Simulation summary

Task: estimate the LAK on r2SCAN geometries result for a Ga atom (neighbours O at 1.85, 1.85 and 1.86 Å; H at 1.63 Å; nearest metal Zn at 3.17 Å; 1.63 Å from the defect) at an O vacancy holding one H (charge +1; as H on metal; the missing O was bonded to 2 Ga and 1 Zn; nearest metals Ga at 1.8 Å, Zn at 2.0 Å, Ga at 2.8 Å, Zn at 3.2 Å and In at 3.3 Å) in amorphous InGaZnO4 (remark: such values missed their lab check; a learned potential made the glass).
Answer: quadrupole coupling C_Q of ⁷¹Ga -5.7 MHz and field-gradient asymmetry η 0.73

Task: estimate the HSE06 on r2SCAN geometries result for a Ga atom (bonded to 5 O at 1.87 to 2.14 Å) in amorphous Ga2O3 (quenched, defect-free, sample ID 3) (remark: such values missed their lab check; a learned potential made the glass).
Answer: quadrupole coupling C_Q of ⁷¹Ga -18.2 MHz